Computed values

r2SCAN+rVV10 predicts that rhombohedral Rb$_3$NaTh$_3$S$_8$ [R$\bar{3}$m] has a hole mass (in the ab plane) of 4.1 m_e and a hole mass (along c) of 12 m_e.